Simulation summary

MoP₂ (C2/m)
functional: r2SCAN
E_f: -0.52 eV/atom

TaAg₂KS₄ (I4̄2m)
functional: r²SCAN+rVV10
E_f: -0.84 eV/atom

Pt₃P₂ (R3̄m)
functional: r2SCAN
E_f: -0.25 eV/atom

TiPtH (P4/nmm)
functional: r2SCAN
E_f: -0.69 eV/atom

Co₃Lu₂Si₅ (P4/mnc)
functional: PBEsol
E_f: -0.81 eV/atom

Hf₂N₂Te (P3̄m1)
functional: r²SCAN+rVV10
E_f: -1.69 eV/atom

CrB-type YSi (Cmcm)
functional: PBEsol
E_f: -0.93 eV/atom
experimental value: formation enthalpy -135 kJ/mol (298 K)

Cs₃Br₂ (R3̄m)
functional: vdW-DF3-opt2
E_f: -1.44 eV/atom